PBE+D3(BJ) run on HfSSe [R3m, No. 160], under uniaxial strain of +1.2% in the [1-100] direction finished: average volume per atom = 23.0 A^3/atom
MS2 run on HfNiSi4 [Amm2], at 4 GPa finished: average volume per atom = 13.7 A^3/atom
GGA-PBEsol run on Al7GaN4P4 [Pm, No. 6] finished: average volume per atom = 14.9 A^3/atom
SevenNet-0 (machine-learned potential) run on In5Al3P8 [R3m, No. 160], ordered, space group R3m, 25% unlike pairs (remark: without LO-TO splitting) finished: highest phonon wavenumber at q = 0 (without LO–TO splitting) = 413 cm^-1